Calculated properties

Calculations on EuAl$_{2}$O(BO$_{3}$)$_{2}$ (R32, no. 155) with r2SCAN yield a magnetisation of 0.49 T.
Calculations on YPd$_{2}$Al$_{5}$ (Immm, no. 71) with r2SCAN yield an electrons per atom (filled shells, Y 4d) of 2.0, a band centre from the Fermi level (filled shells, Y 4d) of -2.33 eV, an electrons per atom (filled shells, Pd 4d) of 9.3, a band centre from the Fermi level (filled shells, Pd 4d) of -4.46 eV, an electrons per atom (filled shells, Al 3p) of 2.2 and a band centre from the Fermi level (filled shells, Al 3p) of -3.70 eV.
With r²SCAN shifted to the HSE06 gap, we obtain for CsAsTeO$_{6}$ (P312, no. 149) an onset of direct absorption at 1 per μm of 5.37 eV, a theoretical onset above band gap of 0.57 eV, an onset of direct absorption at 10 per μm of 5.66 eV, a direct absorption at 589 nm of 0.00 per μm and an efficiency of an ideal solar cell 0.5 μm thick by direct absorption of 0.0 %.
With r2SCAN, we obtain for Y$_{4}$Rh$_{5}$In (P4/mmm, no. 123) a volume of 19.2 Å³/atom.
Calculations on LaPt$_{3}$Al$_{2}$ (P6/mmm, no. 191) with r2SCAN yield a quadrupole coupling size (Al) of 8.93 MHz and a highest NQR line (Al) of 2.68 MHz.
Calculations on C$_{12}$H$_{11}$CuIN$_{3}$S$_{2}$ (P$\bar{1}$, no. 2) with r²SCAN+rVV10 yield an elastic constant (C24) of -2.6 GPa, an elastic constant (C25) of -2.7 GPa, an elastic constant (C26) of 0.6 GPa, an elastic constant (C34) of -2.9 GPa, an elastic constant (C35) of -2.0 GPa and an elastic constant (C36) of 1.3 GPa.
With r2SCAN, we obtain for La$_{3}$Y$_{2}$TaN$_{6}$ (C2/m, no. 12) an interband ε2 (0.5 eV) of 20, an interband ε2 (0.75 eV) of 7.6, an interband ε2 (1 eV) of 4.4, an interband ε2 (1.25 eV) of 2.7, an interband ε2 (1.5 eV) of 2.0 and an interband ε2 (2 eV) of 1.5.
Calculations on Hf$_{3}$NbS$_{8}$ (R$\bar{3}$m, no. 166) with r²SCAN+rVV10 yield an electrons per atom (filled shells, Hf 5d) of 2.7, an electrons per atom (filled shells, Nb 4d) of 3.8, an electrons per atom (filled shells, S 3p) of 4.5 and a band centre from the Fermi level (filled shells, S 3p) of -3.51 eV.
With r2SCAN, we obtain for Sc4RuIn3 (P4/mmm) a permittivity at 633 nm (ε1) of 3.0 and a permittivity at 633 nm (ε2) of 21.
Calculations on Ba2CeBr8 (C2/m) with r²SCAN+rVV10 yield a theoretical band gap of 1.04 eV.
With r²SCAN+rVV10, we obtain for Y3SI7 (P3m1) a nearest neighbours (Y–S) of 2.64 Å and a nearest neighbours (Y–I) of 3.03 Å.
Calculations on C$_{23}$H$_{27}$BrO$_{4}$ (P1, no. 1) with r²SCAN+rVV10 yield a mean Bader basin volume (C) of 8.8 Å³, a mean Bader basin volume (H) of 6.7 Å³, a mean Bader basin volume (O) of 16.5 Å³ and a mean Bader basin volume (Br) of 37.9 Å³.
Calculations on CaLaPdGe2 (C2/m) with r2SCAN yield a reflectance (450 nm) of 42 %, a reflectance (550 nm) of 41 %, a reflectance (633 nm) of 45 % and a reflectance (650 nm) of 46 %.
With r²SCAN+rVV10, we obtain for RbGdCdS3 (Cmcm) a theoretical band gap of 2.99 eV.
Calculations on Na3AlS3 (P21/c) with r2SCAN yield an electron mass (at 9° from [10−1]) of 0.32 m_e, an electron mass (at 23° from [101]) of 0.33 m_e and an electron mass (along b) of 0.35 m_e.
Calculations on CsMoO$_{2}$Cl$_{3}$ (Imma, no. 74) with r²SCAN+rVV10 shifted to the HSE06 gap yield a refractive index at long wavelengths of 1.86, an electronic permittivity of 3.45, a refractive index at 589 nm of 1.92, a birefringence at long wavelengths of 0.099, a birefringence at 589 nm of 0.116 and a Abbe number of 17.
With r2SCAN, we obtain for Rh$_{2}$CrGa (P4/mmm, no. 123) a mean interband ε2 from 800 to 2500 nm of 38.
With r2SCAN, we obtain for Ni$_{6}$Ga$_{2}$N (P4/mmm, no. 123) a formation energy of -0.20 eV/atom.
Calculations on CaHfCl$_{6}$ (P$\bar{3}$1c, no. 163) with r²SCAN + SOC yield a valence spin splitting of 0.00 meV, a valence spin splitting coefficient α of 0.00 eV Å, a conduction spin splitting of 0.00 meV and a conduction spin splitting coefficient α of 0.00 eV Å.
With r2SCAN, we obtain for Ag6ZnSb (P4/mmm) a reflectance (450 nm) of 57 %, a reflectance (550 nm) of 71 %, a reflectance (633 nm) of 78 % and a reflectance (650 nm) of 79 %.
Calculations on VZn$_{2}$In (P4/mmm, no. 123) with r2SCAN yield a plasma frequency of 3.04 eV, a rms Fermi velocity of 4.09 ×10⁵ m/s, a resistivity times mean free path of 24.0 ×10⁻¹⁶ Ω m², a lowest plasma frequency of 2.78 eV, a highest plasma frequency of 3.51 eV and a resistivity times mean free path along best axis of 19.7 ×10⁻¹⁶ Ω m².
With r2SCAN, we obtain for LaAu2ZnGe (I-4m2) a field gradient Vzz (La) of 8.57 ×10²¹ V/m², a field gradient's asymmetry (La) of 0.00, a quadrupole coupling size (La) of 42.7 MHz, a highest NQR line (La) of 9.14 MHz, a field gradient Vzz (Zn) of -2.00 ×10²¹ V/m² and a field gradient's asymmetry (Zn) of 0.00.
Calculations on Zr$_{4}$As$_{3}$ (I$\bar{4}$3d, no. 220) with r2SCAN (remark: metallic, and in good metals electrons carry most of the heat) yield a bulk over shear modulus of 2.08, a longitudinal sound speed of 5.55 km/s, a transverse sound speed of 3.00 km/s, a mean sound speed of 3.35 km/s, a Debye temperature of 371 K and a minimum lattice thermal conductivity of 0.89 W/(m K).
Calculations on CaLaMg$_{2}$Co (P4/mmm, no. 123) with r2SCAN yield a log moment slope with log volume of 3.15 and a hydrostatic bulk modulus of 35.0 GPa.
With r²SCAN+rVV10, we obtain for Rb$_{3}$YAc$_{2}$Se$_{6}$ (C2/m, no. 12) a volume of 34.0 Å³/atom.
Calculations on Rb$_{3}$Ta$_{2}$BS$_{11}$ (Cc, no. 9) with r²SCAN+rVV10 yield an energy above hull of 1 meV/atom, a cohesive energy of 4.53 eV/atom, a density of 3.75 g/cm³ and a formation energy with spin-orbit coupling of -1.039 eV/atom.
With r²SCAN+U shifted to the HSE06 gap, we obtain for Na$_{2}$VOF$_{4}$ (C2/c, no. 15) a refractive index at 589 nm (at 3° from c) of 1.45, a refractive index at 589 nm (along b) of 1.49 and a refractive index at 589 nm (nearly perpendicular to the bc plane) of 1.64.
With r2SCAN, we obtain for SrMg$_{4}$AgZn$_{2}$ (R$\bar{3}$m, no. 166) a permittivity at 633 nm (ε1) of -20 and a permittivity at 633 nm (ε2) of 20.
With r2SCAN, we obtain for LaRuZnGa$_{2}$ (P4/mmm, no. 123) a nearest neighbours (Ru–Ga) of 2.35 Å, a nearest neighbours (Ru–Zn) of 2.39 Å and a nearest neighbours (La–Zn) of 3.33 Å.
With r2SCAN, we obtain for Hf$_{3}$Mn$_{2}$Pt (P4/mmm, no. 123) a field gradient Vzz (Mn) of 1.88 ×10²¹ V/m², a field gradient's asymmetry (Mn) of 0.00, a quadrupole coupling size (Mn) of 15.0 MHz and a highest NQR line (Mn) of 4.49 MHz.
Calculations on Cd3BeTe4 (I-42m) with r²SCAN+rVV10 shifted to the HSE06 gap yield a theoretical onset above band gap of 0.06 eV, an onset of direct absorption at 10 per μm of 3.14 eV, a direct absorption at 589 nm of 0.78 per μm and an efficiency of an ideal solar cell 0.5 μm thick by direct absorption of 19.3 %.
Calculations on Ba2Au2BiSb (P-6m2) with r²SCAN+rVV10 yield a bulk modulus of 50 GPa.